- Si3Ge (P-4m2) with Sn on 0.694% of the Si sites (2.5×10²⁰ cm⁻³), ordered alloy, periodic array of neutral dopants, site beside 2 Si and 2 Ge, at the undoped r2SCAN lattice, site symmetry mm2, no spin-orbit coupling: r2SCAN (remark: not checked against measurements; another form is close in energy, and other methods may prefer it) dopant-induced VB edge shift (host-core reference) 0.012 eV, fraction of spectral weight preserved at the valence band edge 99 %, percentage contribution of tin to the valence band maximum (VBM) 1.4 %, CBM energy of the doped crystal relative to the pristine CBM, after alignment at the host cores 0.000 eV, Bloch spectral weight of the CB edge 100 %, Sn contribution to the conduction band minimum 0.6 %
- InGaZnO4 (R3m) with Zr on 25% of the In sites (3.1×10²¹ cm⁻³), crystal with Ga and Zn in separate layers, periodic array of neutral dopants, at the undoped r2SCAN lattice, no spin-orbit coupling: LAK on r²SCAN geometries (remark: not checked against measurements) dopant-induced VB edge shift (host-core reference) -0.017 eV, fraction of spectral weight preserved at the valence band edge 98 %, percentage contribution of zirconium to the valence band maximum (VBM) 0.0 %, CBM energy of the doped crystal relative to the pristine CBM, after alignment at the host cores 0.181 eV, Bloch spectral weight of the CB edge 93 %, Zr contribution to the conduction band minimum 1.6 %
- InGaZnO4 (R3m) with Tl on 11.1% of the In sites (1.4×10²¹ cm⁻³), crystal with Ga and Zn in separate layers, periodic array of neutral dopants, at the undoped r2SCAN lattice, no spin-orbit coupling: LAK on r²SCAN geometries (remark: not checked against measurements) dopant-induced VB edge shift (host-core reference) 0.009 eV, fraction of spectral weight preserved at the valence band edge 100 %, percentage contribution of thallium to the valence band maximum (VBM) 0.1 %, CBM energy of the doped crystal relative to the pristine CBM, after alignment at the host cores -0.133 eV, Bloch spectral weight of the CB edge 97 %, Tl contribution to the conduction band minimum 8.5 %
- 2H-MoS2 (P63/mmc) with As on 2.08% of the S sites (7.7×10²⁰ cm⁻³), bulk layered crystal, periodic array of neutral dopants, at the undoped r2SCAN+rVV10 lattice, no spin-orbit coupling: TASK on r²SCAN+rVV10 geometries (remark: not checked against measurements) dopant-induced VB edge shift (host-core reference) 0.085 eV, fraction of spectral weight preserved at the valence band edge 96 %, percentage contribution of arsenic to the valence band maximum (VBM) 2.1 %, CBM energy of the doped crystal relative to the pristine CBM, after alignment at the host cores 0.012 eV, Bloch spectral weight of the CB edge 96 %, As contribution to the conduction band minimum 0.1 %
- InAs (space group F-43m) doped with 5.6×10²⁰ cm⁻³ Sn occupying 3.12% of the In sublattice, ordered doping with neutral centers, lattice parameters constrained to undoped r2SCAN+rVV10 values, excluding spin-orbit coupling: HSE06 on r²SCAN geometries (remark: not checked against measurements) dopant-induced VB edge shift (host-core reference) -0.042 eV, fraction of spectral weight preserved at the valence band edge 100 %, percentage contribution of tin to the valence band maximum (VBM) 0.5 %, CBM energy of the doped crystal relative to the pristine CBM, after alignment at the host cores -0.119 eV, Bloch spectral weight of the CB edge 97 %, Sn contribution to the conduction band minimum 2.8 %
- crystalline InGaZnO4 (R3m) at a substitutional Ge doping level of 3.1×10²¹/cm³ (In-site fraction 25%), ordered uncharged dopants in a crystal with separate gallium and zinc layers, r2SCAN-optimized lattice of the undoped material, spin-orbit effects ignored: LAK on r²SCAN geometries (remark: not checked against measurements) dopant-induced VB edge shift (host-core reference) 0.038 eV, fraction of spectral weight preserved at the valence band edge 97 %, percentage contribution of germanium to the valence band maximum (VBM) 0.0 %, CBM energy of the doped crystal relative to the pristine CBM, after alignment at the host cores -0.331 eV, Bloch spectral weight of the CB edge 93 %, Ge contribution to the conduction band minimum 8.3 %
- Tl-doped SiGe (F-43m, 6.25% of Si sites substituted, 1.5×10²¹ cm⁻³), neutral dopants arranged periodically in an ordered alloy, fixed undoped r2SCAN cell, without spin-orbit interaction: HSE06 on r²SCAN geometries (remark: not checked against measurements) dopant-induced VB edge shift (host-core reference) 0.337 eV, fraction of spectral weight preserved at the valence band edge 82 %, percentage contribution of thallium to the valence band maximum (VBM) 8.7 %, CBM energy of the doped crystal relative to the pristine CBM, after alignment at the host cores 0.086 eV, Bloch spectral weight of the CB edge 96 %, Tl contribution to the conduction band minimum 3.1 %
- rhombohedral (R3m) InGaZnO4 in which 6.25% of the Ga is replaced by Zr ([Zr] = 7.7×10²⁰ cm⁻³), ordered uncharged dopants in a crystal with separate gallium and zinc layers, r2SCAN-optimized lattice of the undoped material, spin-orbit effects ignored: TASK on r²SCAN geometries (remark: not checked against measurements) dopant-induced VB edge shift (host-core reference) -0.028 eV, fraction of spectral weight preserved at the valence band edge 96 %, percentage contribution of zirconium to the valence band maximum (VBM) 0.1 %, CBM energy of the doped crystal relative to the pristine CBM, after alignment at the host cores 0.009 eV, Bloch spectral weight of the CB edge 98 %, Zr contribution to the conduction band minimum 0.5 %
- 2H-WS2 (P63/mmc) with 12.5% of the W atoms replaced by Nb (2.3×10²¹ cm⁻³), neutral dopants periodically arranged in the layered bulk, cell fixed to the undoped r2SCAN+rVV10 one, spin-orbit interaction omitted: r²SCAN on r²SCAN+rVV10 geometries (remark: not checked against measurements) dopant-induced VB edge shift (host-core reference) 0.222 eV, fraction of spectral weight preserved at the valence band edge 94 %, percentage contribution of niobium to the valence band maximum (VBM) 11 %, CBM energy of the doped crystal relative to the pristine CBM, after alignment at the host cores 0.103 eV, Bloch spectral weight of the CB edge 93 %, Nb contribution to the conduction band minimum 2.5 %
- tetragonal SnO2 (P42/mnm) with 4.17% of the Sn atoms replaced by W (1.1×10²¹ cm⁻³), periodic charge-neutral doping, pristine r2SCAN lattice constants, SOC not included: r2SCAN (remark: not checked against measurements; dopant states pin the Fermi level, so the carrier count is an estimate) dopant-induced VB edge shift (host-core reference) -0.043 eV, fraction of spectral weight preserved at the valence band edge 99 %, percentage contribution of tungsten to the valence band maximum (VBM) 0.0 %, Ev(minority spin) − Ev(majority spin) 0.000 eV, CBM energy of the doped crystal relative to the pristine CBM, after alignment at the host cores 0.094 eV, Bloch spectral weight of the CB edge 82 %
- oxygen-doped P6₃mc GaN with 2.08% substitution on the nitrogen sublattice (9.2×10²⁰ dopant atoms/cm³), periodic charge-neutral doping, pristine r2SCAN lattice constants, SOC not included: HSE06 on r²SCAN geometries (remark: not checked against measurements) dopant-induced VB edge shift (host-core reference) -0.048 eV, fraction of spectral weight preserved at the valence band edge 97 %, percentage contribution of oxygen to the valence band maximum (VBM) 0.4 %, CBM energy of the doped crystal relative to the pristine CBM, after alignment at the host cores -0.223 eV, Bloch spectral weight of the CB edge 97 %, O contribution to the conduction band minimum 1.8 %
- heavily aluminum-doped β-Ga2O3 (C2/m) with dopants occupying 4.17% of the gallium sites (1.6×10²¹ atoms/cm³), charge-neutral periodic doping, site bonded to 6 oxygen atoms, cell fixed to the undoped r2SCAN lattice, dopant site symmetry m, no spin-orbit interaction: r2SCAN (remark: not checked against measurements; another form is close in energy, and other methods may prefer it) dopant-induced VB edge shift (host-core reference) 0.019 eV, fraction of spectral weight preserved at the valence band edge 99 %, percentage contribution of aluminum to the valence band maximum (VBM) 0.0 %, CBM energy of the doped crystal relative to the pristine CBM, after alignment at the host cores 0.045 eV, Bloch spectral weight of the CB edge 100 %, Al contribution to the conduction band minimum 1.0 %